H-passivated Si(100)-2×1 surface made up of H–Si–Si–H dimers, band of the antisymmetric Si-Cl stretch of Cl bonded to Si (2 modes per cell) at the reacting site after the step Si-H* + SiCl4 → Si-SiCl3* + HCl, supercell cross-section 1.2 nm²
functional: r2SCAN+rVV10
remark: not checked against measurements; this method's intensities are noisy on Si and Ge, and weak ones by twofold or more; the product may have lower forms
infrared intensity per cell for polarization perpendicular to the surface: 10 km/mol

(101) surface of α-cristobalite SiO$_{2}$ with 4.9 Q³ silanols/nm², band of the torsion of OH bonded to Si (one mode per cell) at the reacting site after the step O-H* + HfCl4 → O-HfCl3* + HCl, supercell cross-section 1.6 nm²
functional: PBEsol
remark: not checked against measurements; the product may have lower forms
infrared intensity per cell for polarization perpendicular to the surface: 4.5 km/mol